Calculations on CsPaS$_{3}$ (Pm$\bar{3}$m) with r2SCAN + SOC yield an energy separation between the VBM and the split-off band of 0.045 eV, a spin-orbit-induced spin splitting in the valence band of 0.00 meV, an α (VB spin splitting) of 0.00 eV Å, a CB spin splitting of 0.00 meV and a conduction-band spin-splitting constant α of 0.00 eV Å.
With r2SCAN + SOC, we obtain for Hf$_{2}$N$_{2}$Se (P$\bar{3}$m1) an energy separation between the VBM and the split-off band of 0.38 eV, a spin-orbit-induced spin splitting in the valence band of 0.00 meV, an α (VB spin splitting) of 0.00 eV Å, a CB spin splitting of 0.00 meV and a conduction-band spin-splitting constant α of 0.00 eV Å.